## short-circuited TiN(111)/ZrO2(001)/TiN(111) capacitor with a polar Pca2_1 film and Ti-terminated electrodes, 8 cation planes thick, rock-salt TiN strained to fit the film, abrupt single-domain model, polarization counted from cubic fluorite, with 1/2 O removed for each outermost cation at its top interface, polarized away from the top interface
PBEsol with a finer k-mesh on r²SCAN+rVV10 geometries results
remark: the same calculation in HSE06 missed its lab check
n-type Schottky barrier with polarisation pointing away from the interface: 0.69 eV
electron injection barrier at the electrode to which the polarization points: 0.55 eV
Schottky barrier for holes Φ_Bp (P away from the contact): 3.19 eV
Schottky barrier for holes Φ_Bp (P toward the contact): 3.33 eV

## non-crystalline In-Ga oxide of metal composition In:Ga = 1:1, Ga atom (bonded to 4 O; 3.67 Å from the defect) at interstitial H (charge -1; as a hydroxyl; nearest metals Ga at 2.6 Å, In at 2.7 Å, In at 2.9 Å, In at 2.9 Å and Ga at 2.9 Å)
LAK on r²SCAN geometries results
remark: such values missed their lab check; a learned potential made the glass; metals trap two of the electrons, and in HSE06 such forms are almost never as stable as charge +1
C_Q(⁷¹Ga): 13.2 MHz

## bare monoclinic HfO2(-111), reaction AlMe2* → AlMe* + Me* (further dissociation; following AlMe3 → AlMe2* + Me*; the grafted Al is bonded to two O of the surface), 1.31 nm² cell
RPBE//r²SCAN+rVV10 results
remark: not checked against measurements
ΔE_rxn (product minus reactant energy): 1.03 eV
reaction energy (to the product, at the best site found): 0.93 eV

## a single S adatom on Ir(100)
RPBE results
remark: the same calculation in r2SCAN+rVV10 missed its lab check on barriers
hopping diffusion barrier E_hop along the lowest-barrier direction: 0.806 eV

## amorphous SiO2 film on amorphous InGaZnO4, O atom (bonded to 1 Ga at 1.89 Å, 1 Zn at 2.07 Å and 1 In at 2.07 Å; 2.8 Å from the defect's centre; 2.5 Å into the amorphous InGaZnO4 from the interface) at an O vacancy with added N (charge -1; at the interface) in a stack
r²SCAN ΔSCF on HSE06 geometries results
remark: atoms' shifts narrowly missed their lab check; one small model of the interface; includes a wider rearrangement of the stack
XPS binding-energy shift of O 1s from the same atom's defect-free value: -0.45 eV

## third transition state in the aqueous cleavage of the Si-O bond of SiF3-OSn(OH)3 (a cluster model of a silicate of Sn) by water (helped by H3PO4), 3 further explicit waters, etchant at 1 mol/L, associative path; at this point: H transfer
ωB97M-V/SMD//B3LYP-D4 results
Si(central)–O(leaving) Wiberg index: 0.65
IAO charge on the central Si atom: 2.00 e
intrinsic atomic orbital (IAO) charge of the departing oxygen: -0.91 e

## CuCl(110), reaction Cu* + Cl* + HCOOH(g) → Cu(HCOO)* + HCl(g) at a top Cu atom (originally bonded to 3 Cl), 1.60 nm² cell
HSE06-D3(BJ)//r²SCAN+rVV10 results
remark: not checked against measurements; the whole slab distorted, so it may not be the real surface
energy change on ligand uptake: 1.04 eV

## zinc-blende SiC, (B_Si–Al_Si) defect complex, in its lowest form at each charge
HSE06 results
remark: not checked against measurements
formation energy change ΔE_form at the VBM for defect charge -1 and a -1.5% hydrostatic change in cell volume: -60 meV
formation energy change ΔE_form at the VBM for defect charge -1 and a +1.5% hydrostatic change in cell volume: 53 meV
formation energy relative to the unstrained crystal at -2% biaxial strain in the (001) plane, most stable orientation, defect charge -1, Fermi energy at the valence band edge: -253 meV
formation energy relative to the unstrained crystal at +2% biaxial strain in the (001) plane, most stable orientation, defect charge -1, Fermi energy at the valence band edge: -94 meV
ΔE_form (-1% strain, uniaxial stress ∥ [110], q = -1, E_F at VBM, most stable orientation): -129 meV
ΔE_form (+1% strain, uniaxial stress ∥ [110], q = -1, E_F at VBM, most stable orientation): -34 meV

## C-type Y2O3, Bi_Y defect, on the Y site with 6 O neighbours at a mean 2.28 Å, net spin 1 μB at charge -1 and 0 μB at charge -2, in a metastable form at charge -1
HISS results
remark: one charge is never the lowest (negative U); this method missed its lab check
(-1/-2) double acceptor level above the valence band: 5.02 eV
(-1/-2) double acceptor level below the conduction band: 1.40 eV

## CNH on the Si-terminated IrSi(011) surface (axes b < a < c) with a precoverage of 15.3 Si per nm², 1.57 nm² cell
RPBE//rev-vdW-DF2 results
remark: the same calculation in rev-vdW-DF2 missed its lab check on clean surfaces; the surface itself rearranges; an adsorbed state may be short-lived; the layer is metastable
formation energy relative to CH4(g), NH3(g) and H2(g): 2.56 eV
change in E_ads with respect to the pristine surface (positive = less strongly bound): 0.30 eV

## cubic Sc2O3, (V_O–Zr_Sc) defect complex, in its lowest form at each charge
r2SCAN results
remark: not checked against measurements
lowest principal elastic dipole moment at charge +1 and E_F = E_v (positive sign: defect expands the lattice): 0.9 eV
elastic dipole P_mid (intermediate eigenvalue, positive for outward expansion of the crystal), charge +1, E_F = VBM: 2.4 eV
elastic dipole tensor, max. principal value (q = +1, E_F at VBM, > 0 for expansion): 3.1 eV

## Ru (P63/mmc, hexagonal), pair of substitutional copper (replacing ruthenium) and interstitial boron atoms, 96-site supercell, 1.94 Å apart, sharing 2 host neighbours, B beside 5 Ru
r2SCAN results
change in relaxation volume upon pair formation: -0.6 Å³
largest displacement among the host lattice atoms: 0.12 Å
net Bader charge of copper: 0.11 e
minimum Cu-Ru distance: 2.52 Å
displacement of Cu from the ideal lattice site: 0.19 Å
net Bader charge of boron: -0.06 e

## GaN in the flat-layer P6_3/mmc-type hexagonal structure (planarity imposed), with Ca on 16.7% and Ti on 16.7% of cation sites, clamped to the wurtzite phase's (0001) plane at +2% biaxial strain, one quasi-random Ga32Ca8Ti8N48 cell
LDA results
remark: not checked against measurements
energy above the wurtzite film: 265.0 meV per formula unit

## zinc-blende GeSi (F-43m), Au on Si's site, ordered model, charge +1
PBEsol results
remark: rough, as its electronic state depends on the k-points
Au–Ge distance to the 4 nearest Ge neighbors: 2.48 Å

## Mo3Si (Pm-3n, cubic), Pd hopping between interstitial positions
r2SCAN results
Bader charge of Pd in the lowest-energy configuration: -1.62 e
magnetic moment of the palladium atom in the minimum-energy configuration: 0 μ_B
relaxation volume in the lowest-energy state: 23.1 Å³
closest Pd-Si contact in the lowest-energy structure: 2.11 Å
closest Pd-Mo contact in the lowest-energy structure: 2.48 Å

## Ni3Al (Pm-3m, cubic), Cl hopping between interstitial positions
RPBE + harmonic transition-state theory on rescaled r²SCAN geometries and vibrations results
remark: not checked against measurements; run without spin, though r2SCAN would give the crystal moments; the small cell strains the interstitial, raising its energy; the small cell strains the saddle, raising its energy; most of the impurity would be trapped at vacancies, so a measured diffusivity would be lower
common logarithm of the diffusion constant in m² s⁻¹ at 100 °C: -19.5
common logarithm of the diffusion constant in m² s⁻¹ at 400 °C: -13.7
common logarithm of the diffusion constant in m² s⁻¹ at 800 °C: -10.9
common logarithm of the diffusion frequency factor D₀ in m²/s at 400 °C: -6.4